crystal & space group & case & theory & remark & surface formation energy [J/m²] \\
\hline
Ca2Zr3O8 & C2/m & (1 0 0)-oriented surface, 15.7 Å thick film & DFT (r2SCAN) & - & 0.81 \\
L10 VPt & - & (1 0 1)-oriented surface, 6.6 Å thick film & DFT (PBEsol) & - & 2.47 \\
K2Na2HgAs2 & R-3m & (0001)-oriented surface, 9.4 Å thick film & r2SCAN+D4+SOC & - & 0.16 \\
Ca3Al2O6 & I4/mmm & (1 0 1)-oriented surface, 7.2 Å thick film & DFT (PBEsol) & - & 0.99 \\
CsK2Br3 & Immm & (0 1 0)-oriented surface, 10.3 Å thick film & PET-OMat-S (machine-learned potential) & - & 0.08 \\
HfV2B6 & P6/mmm & (10-10)-oriented surface, 9.1 Å thick film & DFT (r2SCAN) & - & 3.43 \\
W4Mo3 & C2/m & (1 1 0)-oriented surface, 13.0 Å thick film & EAM (force field) & - & 2.73 \\
NbCo2 & P63/mmc & (10-10)-oriented surface, 4.1 Å thick film & hybrid DFT (HSE06) & doubtful: it includes the strain energy of another functional's geometry & 2.40 \\
MnPt7Si2 & I4/mmm & (1 0 0)-oriented surface, 3.9 Å thick film & r2SCAN+rVV10 & not the ground state; doubtful: it includes the strain energy of another functional's geometry & 2.22 \\
K2NaNbSe4 & I-42m & (0 0 1)-oriented surface, 10.9 Å thick film & DFT (PBEsol) & - & 0.27 \\
Hf2TiC2 & C2/m & (010) surface, 9.2 Å film & DFT (r2SCAN) & - & 1.82 \\
FePt3Ni4 & Immm & (010) surface, 7.5 Å film & SevenNet-0 (machine-learned potential) & - & 1.73 \\
Ti4WGe3 & I4/mcm & (1 0 1)-oriented surface, 9.0 Å thick film & DFT (PBEsol) & - & 2.12 \\
Ni2CuAl & Pmmm & (1 1 0)-oriented surface, 4.1 Å thick film & DFT (r2SCAN) & - & 1.84 \\
HfZrBi & I4mm & (1 1 0)-oriented surface, 5.3 Å thick film & TM & doubtful: it includes the strain energy of another functional's geometry & 1.25 \\
MnNi3 & I4/mmm & (1 0 0)-oriented surface, 8.8 Å thick film & MEAM (force field) & - & 1.90 \\